First-principles data

O vacancy with added 2 F near the interface of HfO2/SiO2 on Si0.75Ge0.25(001) strained to Si, 0.1 Å deep in amorphous SiO2, taking interface 1, its contact with the top (001) face of Si0.75Ge0.25, as the origin | TASK (remark: one site in one model; shallow levels aren't counted) | stable charge state for EF from EV to EC in Si0.75Ge0.25 0.00 e